DFT results

When a Rh contact on GaSb(110) is calculated with r2SCAN, the interface energy is -0.354 J/m².

We ran r2SCAN on a PtGe contact on ZnS(110) and found that its interface energy is 0.852 J/m².

When In on InAlP2(001) is calculated with r2SCAN, the interface energy is 0.405 J/m².

We ran r2SCAN on a CoSi contact on Ge(111) and found that its interface energy is 1.55 J/m².

When a PtSi contact on InP(110) is calculated with r2SCAN, the interface energy is 0.792 J/m².

We ran r2SCAN on an Al contact on InAs(110) and found that its interface energy is 0.651 J/m².

When a W contact on GaP(110) is calculated with r2SCAN, the interface energy is 1.73 J/m².

When a Cu contact on GaP(110) is calculated with r2SCAN, the interface energy is 1.10 J/m².

When a PdSi contact on InGaP2(110) is calculated with r2SCAN, the interface energy is 0.783 J/m².

We ran r2SCAN on a V contact on CdS(10-10) and found that its interface energy is -0.442 J/m².

We ran r2SCAN on a Mg contact on GaAs(100) and found that its interface energy is -0.124 J/m².

When a Ru2Si contact on AlP(001) is calculated with r2SCAN, the interface energy is 1.25 J/m².

When Cr3Si on GaAs(001) is calculated with r2SCAN, the interface energy is 2.12 J/m².

We ran r2SCAN on a Pd2Si contact on CdSe(000-1) and found that its interface energy is 1.16 J/m².

When a Pt2Ge contact on InAlP2(110) is calculated with r2SCAN, the interface energy is 0.341 J/m².

When a SrGe contact on Si(110) is calculated with r2SCAN, the interface energy is 0.636 J/m².

We ran r2SCAN on a Eu contact on CdSe(10-10) and found that its interface energy is -3.88 J/m².

When a Cr contact on Ga2AsP(110) is calculated with r2SCAN, the interface energy is 1.53 J/m².

When a Mo5Si3 contact on Si(111) is calculated with r2SCAN, the interface energy is 1.43 J/m².

We ran r2SCAN on La on InAs(110) and found that its interface energy is -4.54 J/m².

We ran r2SCAN on Lu3Si5 on AlGaAs2(110) and found that its interface energy is -0.0714 J/m².

We ran r2SCAN on Mg on Ga2AsSb(001) and found that its interface energy is -0.182 J/m².

When a K contact on Si(100) is calculated with r2SCAN, the interface energy is 0.140 J/m².

We ran r2SCAN on a ZrSi2 contact on GaSb(100) and found that its interface energy is 0.526 J/m².

When Os on Ge(110) is calculated with r2SCAN, the interface energy is 1.85 J/m².

When a PdCoO2 contact on Si(110) is calculated with r2SCAN, the interface energy is -5.24 J/m².

We ran r2SCAN on TaSi2 on InAs(001) and found that its interface energy is 1.48 J/m².

We ran r2SCAN on a Pd2Si contact on GaP(100) and found that its interface energy is 1.05 J/m².

When a Re contact on Ga2AsSb(001) is calculated with r2SCAN, the interface energy is 1.40 J/m².

We ran r2SCAN on MoSi2 on InGaP2(001) and found that its interface energy is 1.71 J/m².

We ran r2SCAN on a TiGe2 contact on In2AsP(001) and found that its interface energy is 0.922 J/m².

When Al on BP(001) is calculated with r2SCAN, the interface energy is 1.32 J/m².